Calculated properties

r2SCAN gives Pt2AgSe3 (space group P-3m1) a mean atomic volume of 20.9 Å³/atom. SevenNet-0 (machine-learned potential) predicts that Nb12 Ta1 Ti2 (space group I4/m, No. 87) has a mean atomic volume of 18.1 Å³/atom. PBEsol predicts that C5 Nb2 Ta4 (space group C2/m, No. 12) has a mean atomic volume of 11.8 Å³/atom. PBEsol predicts that Li3 Mg1 Rh4 Zn4 (space group Cm, No. 8) has a mean atomic volume of 13.2 Å³/atom. PET-OMat-S (machine-learned potential) predicts that Cu2 Fe1 Ni1 (space group P4mm, No. 99) has a mean atomic volume of 11.5 Å³/atom. PET-OMat-S (machine-learned potential) predicts that Ru4 Sb1 Y3 (space group C2/m, No. 12) has a mean atomic volume of 18.8 Å³/atom. r2SCAN predicts that Ca1 Hf1 N2 (space group R-3m, No. 166) has a mean atomic volume of 13.0 Å³/atom. r2SCAN predicts that As1 Co2 Ga1 Nb2 (space group I-42d, No. 122) has a mean atomic volume of 15.2 Å³/atom. PBEsol gives Ag6 Mg1 Rh2 Sc7 (space group I4mm, No. 107) a mean atomic volume of 18.3 Å³/atom. rigid-ion Morse (force field) gives O16 Si4 Ti3 Zr1 (space group C2, No. 5) (remark: doubtful: it relaxed to a cell whose proportions differ from the given one's by over 8%) a mean atomic volume of 10.4 Å³/atom. r2SCAN+rVV10 gives Zr3Ni4Ge2Si2 (space group Immm) a mean atomic volume of 14.4 Å³/atom. LDA gives Ga1 In1 S1 Se1 (space group Pmn21, No. 31) a mean atomic volume of 22.0 Å³/atom.